Within revPBE, TiNbSi4 (space group F222) is found to have a density of states within about 0.2 eV of the Fermi energy of 0.255 states/eV per atom.

Within HSE06@PBE, a (010) slab of monoclinic NaOH (film thickness 5.1 Å) is found to have a VBM depth below vacuum of 5.63 eV.

Within PBEsol, Zr$_4$Ti$_2$NbMoSi$_8$ (space group Cm) is found to have a density of states within about 0.4 eV of the Fermi energy of 0.488 states/eV per atom.

Within optB88-vdW, AlZr (space group P$\bar{6}$m2) is found to have a density of states within about 0.4 eV of the Fermi energy of 0.996 states/eV per atom.

Within r²SCAN, ordered K$_3$AuSi$_{2.5}$Ge$_{1.5}$ (space group Pm) is found to have a formation energy per atom of -0.24 eV/atom.

A (100) slab of polar orthorhombic ZrO$_2$ (film thickness 10.5 Å) was studied in PBEsol, where its average nearest-neighbor distance equals 2.029 Å, its slab thickness between the outermost nuclei equals 9.797 Å and its shortest interatomic distance equals 2.019 Å.

Zn$_2$SO (space group P$\bar{4}$m2) was studied in AM05 (remark: doubtful: it includes the strain energy of another functional's geometry), where its alloy formation enthalpy from the F$\bar{4}$3m parent compounds ZnO and ZnS equals 99.51 meV per atom.

A (010) slab of cotunnite (PbCl$_2$) (film thickness 4.5 Å) was studied in LDA, where its EA equals 4.06 eV.

A (110) slab of zircon-type YVO$_4$ (film thickness 5.0 Å) was studied in LDA+U, where its EA equals 4.40 eV.

Within PBE+D3(BJ), a two-dimensional (2D) nanosheet of ordered W$_{0.75}$Mo$_{0.25}$S$_2$ (space group Cm) (1L) is found to have a VBM depth below vacuum of 5.71 eV.

A (11$\bar{2}$0) slab of ordered Zr$_{0.5}$Ti$_{0.5}$N (space group P$\bar{6}$m2) (film thickness 7.6 Å) was studied in PBE (remark: doubtful: it includes the strain energy of another functional's geometry), where its γ$_{surf}$ equals 2.47 J m-2.

SnSi$_2$Ge$_3$ (space group Cm) was studied in RPBE, where its computed HOMO-LUMO gap equals 0.023 eV.